## gaseous FeCpCl(CO)2⁻, doublet, anion of: dicarbonylchloro(cyclopentadienyl)iron
ωB97X-D3(BJ) results
chlorine–iron–cyclopentadienyl angle: 115 degrees